First-principles data

Within HSE06, a Si dangling bond (backed by three Si, a centre of the Pb family) with added O near the interface of interface model 3 of SiO2 on Si(001) (z = 0.9 Å into Si, with z = 0 at interface 1) (remark: one site in one model; the passivant also bonds to other atoms) is found to have a net spin moment (charge state +1) of 0.00 μB, a length of the O atom's shortest bond, to Si (charge state +1) of 1.631 Å and an intrinsic atomic orbital (IAO) charge of the O atom (charge state +1) of -0.87 e. As on Al's site near the interface of Al2O3 on cation-terminated In0.5Ga0.5As(001) (3.2 Å into the amorphous Al2O3 from interface 1, the upper cation-terminated (001) face of In0.5Ga0.5As against Al2O3, at a site bonded to 4 O) was studied in HSE06 (remark: one site in one model), where its net spin moment (charge state +2) equals 0.00 μB, its length of the As atom's shortest bond, to O (charge state +2) equals 1.713 Å and its intrinsic atomic orbital (IAO) charge of the As atom (charge state +2) equals 2.04 e.